DFT results

Sr2Cu3O5 [Immm] was studied in r2SCAN+U, by a search for non-collinear orders, where its net magnetic moment (non-collinear calculation) equals 0.00 μB per formula unit.
LiMoO2 [R-3m] was studied in r2SCAN+U, by a search for non-collinear orders, where its net magnetic moment (non-collinear calculation) equals 0.00 μB per formula unit.
Within r2SCAN, by a search for non-collinear orders, FeTaO4 [Pmc2_1] is found to have a net magnetic moment (non-collinear calculation) of 0.00 μB per formula unit.
Within r2SCAN, by a search for non-collinear orders, MnIrGa [I-4m2] is found to have a net magnetic moment (non-collinear calculation) of 0.00 μB per formula unit.
Within r2SCAN, by a search for non-collinear orders, Ag3Fe3Al2O3F12 [R32] is found to have a net magnetic moment (non-collinear calculation) of 0.00 μB per formula unit.
Mn3B [Cmcm] was studied in r2SCAN, by a search for non-collinear orders, where its net magnetic moment (non-collinear calculation) equals 0.00 μB per formula unit.